First-principles data

| formula | symmetry | theory | cell volume per atom [Å³ per atom] |
|---|---|---|---|
| ScLaSbTe | R3m, No. 160 | rev-vdW-DF2 | 30 |
| Cu3Ru2 | I4/mmm, No. 139 | DFT-HSE06 | 13 |